{"formula": "Rb3TeO4F", "sg": "P-43m", "xc": "r2SCAN", "mass density [g/cm³]": 3.78, "decomposition energy ΔE_d (compound minus competing phases) [meV/atom]": 18, "cohesive energy (E_coh) [eV per atom]": 3.66}